Simulation summary

InAl3P4 (P-43m), Na on In's site, an ordered alloy by DD-RSH-CAM -> luminescence band width at 300 K for capture of an electron by the defect with charge -1 0.32 eV